Simulation summary

SiC (P63mc), Cr on Si's site at the C core of the basal 30° Shockley partial, 4H polytype, Burgers vector 1/3⟨1-100⟩, line along ⟨11-20⟩, glide plane (0001), core structure: glide set, with its core atoms paired along the line, one defect per 12.3 Å of line / HSE06 on r²SCAN geometries (remark: the same calculation in r2SCAN missed its lab check in Si) / binding energy to the dislocation (positive if they attract, Fermi level 0.46 eV above the valence band): 0.49 eV / binding energy to the dislocation (positive if they attract, Fermi level 2.39 eV above the valence band): 1.36 eV
germanium (Fd-3m, no. 227), Ge-site S impurity at the 30-degree Shockley partial dislocation, Burgers vector 1/6⟨112⟩, line along ⟨110⟩, glide plane (111), core structure: glide set, with its core atoms paired along the line, one defect per 16.1 Å of line / DFT (r2SCAN) (remark: this method missed its lab check in Si) / binding energy to the dislocation (positive if they attract, Fermi level at mid-gap, charge 0 at the core and +1 in the bulk): 1.16 eV / binding energy to the dislocation (positive if they attract, charge 0): 1.30 eV
gallium arsenide (F-43m, no. 216), Ti_Ga substitutional defect at a 90° Shockley partial with Ga core, Burgers vector 1/6⟨112⟩, line along ⟨110⟩, glide plane (111), core structure: glide set, with the double-period reconstruction, one defect per 16.0 Å of line / dielectric-dependent r²SCAN hybrid on r²SCAN geometries (remark: the same calculation in r2SCAN missed its lab check in Si) / binding energy to the dislocation (positive if they attract, charge 0): 0.49 eV
silicon (Fd-3m, no. 227), As_Si at the 60° perfect dislocation, Burgers vector 1/2⟨110⟩, line along ⟨110⟩, glide plane (111), core structure: glide set, with a 5/7 ring and its core atoms paired along the line, one defect per 15.4 Å of line / HSE06 on r²SCAN geometries (remark: the same calculation in r2SCAN missed its lab check) / binding energy to the dislocation (positive if they attract, Fermi level 0.23 eV above the valence band): 0.27 eV / binding energy to the dislocation (positive if they attract, Fermi level 0.73 eV above the valence band): 0.27 eV
indium phosphide (F-43m, no. 216), interstitial H at the full screw dislocation core, Burgers vector 1/2⟨110⟩, line along ⟨110⟩, core structure: glide set, reconstructed with a double period, one defect per 16.7 Å of line / DFT (r2SCAN) (remark: this method missed its lab check in Si) / binding energy to the dislocation (positive if they attract, Fermi level 0.25 eV above the valence band): 1.03 eV / binding energy to the dislocation (positive if they attract, Fermi level 0.93 eV above the valence band): 1.30 eV
gallium antimonide (F-43m, no. 216), Mg_Ga substitutional defect at a 30° Shockley partial with Sb core, Burgers vector 1/6⟨112⟩, line along ⟨110⟩, glide plane (111), core structure: glide set, with its core atoms paired along the line, one defect per 17.3 Å of line / DFT (r2SCAN) (remark: this method missed its lab check in Si; includes the potential of a charged line, which depends on the cell) / binding energy to the dislocation (positive if they attract, Fermi level 0.09 eV above the valence band): 0.46 eV / binding energy to the dislocation (positive if they attract, Fermi level 0.36 eV above the valence band): 0.46 eV